DFT results

Crystal & Case & Functional & Remark & Result \\
\hline
isolated system of one neutral silicon atom and one neutral strontium atom & lowest state found, referenced to the free atoms & scalar-relativistic PBE0 & not checked against measurements & interaction energy (1.8 Å apart) 4.766 eV; interaction energy (2 Å apart) 2.106 eV; interaction energy (2.2 Å apart) 0.497 eV; interaction energy (2.4 Å apart) -0.639 eV; interaction energy (2.6 Å apart) -1.354 eV \\
isolated system of one neutral argon atom and one neutral antimony atom & lowest state found, referenced to the free atoms & scalar-relativistic MP2 & not checked against measurements & interaction energy (0.9 Å apart) 237.8 eV; interaction energy (1 Å apart) 161.4 eV; interaction energy (1.1 Å apart) 111.7 eV; interaction energy (1.2 Å apart) 77.58 eV; interaction energy (1.3 Å apart) 53.72 eV; interaction energy (1.4 Å apart) 37.09 eV \\
isolated system of one neutral sodium atom and one neutral phosphorus atom & lowest state found, referenced to the free atoms & scalar-relativistic r²SCAN & not checked against measurements & interaction energy (0.8 Å apart) 96.99 eV; interaction energy (0.9 Å apart) 61.05 eV; interaction energy (1 Å apart) 40.13 eV; interaction energy (1.1 Å apart) 27.41 eV; interaction energy (1.2 Å apart) 19.33 eV; interaction energy (1.3 Å apart) 13.97 eV \\
isolated system of one neutral molybdenum atom and one neutral iridium atom & lowest state found, referenced to the free atoms & scalar-relativistic CCSD(T) & not checked against measurements; lacks spin-orbit coupling, which matters here & interaction energy (1.8 Å apart) -1.533 eV; interaction energy (2 Å apart) -3.449 eV \\
an isolated pair of neutral As and Ba atoms & lowest electronic state found, relative to the separate atoms & scalar-relativistic ωB97M-V & not checked against measurements & interaction energy (0.7 Å apart) 887.7 eV; interaction energy (0.8 Å apart) 537.6 eV; interaction energy (0.9 Å apart) 336.0 eV; interaction energy (1 Å apart) 219.4 eV; interaction energy (1.1 Å apart) 147.9 eV; interaction energy (1.2 Å apart) 101.0 eV \\
isolated system of one neutral helium atom and one neutral tantalum atom & lowest state found, referenced to the free atoms & scalar-relativistic ωB97M-V & not checked against measurements; lacks spin-orbit coupling, which matters here & interaction energy (1.2 Å apart) 8.629 eV; interaction energy (1.3 Å apart) 5.442 eV; interaction energy (1.4 Å apart) 3.445 eV; interaction energy (1.5 Å apart) 2.215 eV; interaction energy (1.6 Å apart) 1.474 eV; interaction energy (1.8 Å apart) 0.769 eV \\
isolated system of one neutral beryllium atom and one neutral sodium atom & lowest state found, referenced to the free atoms & scalar-relativistic Hartree-Fock & not checked against measurements & interaction energy (0.6 Å apart) 92.84 eV; interaction energy (0.7 Å apart) 55.65 eV; interaction energy (0.8 Å apart) 35.00 eV; interaction energy (0.9 Å apart) 23.26 eV; interaction energy (1 Å apart) 16.39 eV; interaction energy (1.1 Å apart) 12.18 eV \\
isolated system of one neutral iridium atom and one neutral thallium atom & lowest state found, referenced to the free atoms & scalar-relativistic MP2 & not checked against measurements & interaction energy (0.45 Å apart) 8153.1 eV; interaction energy (1 Å apart) 362.5 eV; interaction energy (1.1 Å apart) 231.8 eV \\
an isolated pair of neutral Na and Pt atoms & lowest electronic state found, relative to the separate atoms & scalar-relativistic Hartree-Fock & not checked against measurements & interaction energy (0.25 Å apart) 8174.7 eV; interaction energy (0.3 Å apart) 5220.6 eV; interaction energy (0.35 Å apart) 3503.8 eV; interaction energy (0.4 Å apart) 2448.1 eV; interaction energy (0.45 Å apart) 1753.5 eV; interaction energy (0.5 Å apart) 1274.8 eV \\
an isolated pair of neutral Y and Cs atoms & lowest electronic state found, relative to the separate atoms & scalar-relativistic LDA & not checked against measurements & interaction energy (1.4 Å apart) 64.91 eV; interaction energy (1.5 Å apart) 45.50 eV; interaction energy (1.6 Å apart) 32.11 eV; interaction energy (1.8 Å apart) 15.90 eV; interaction energy (2 Å apart) 7.483 eV; interaction energy (2.2 Å apart) 3.276 eV \\
isolated system of one neutral hafnium atom and one neutral gold atom & lowest state found, referenced to the free atoms & scalar-relativistic PBE0 & not checked against measurements & interaction energy (1 Å apart) 297.4 eV \\
isolated system of one neutral aluminum atom and one neutral gallium atom & lowest state found, referenced to the free atoms & scalar-relativistic r²SCAN & not checked against measurements & interaction energy (0.2 Å apart) 7703.2 eV; interaction energy (0.25 Å apart) 4854.0 eV; interaction energy (0.3 Å apart) 3174.1 eV; interaction energy (0.35 Å apart) 2148.6 eV; interaction energy (0.4 Å apart) 1496.2 eV; interaction energy (0.45 Å apart) 1074.0 eV \\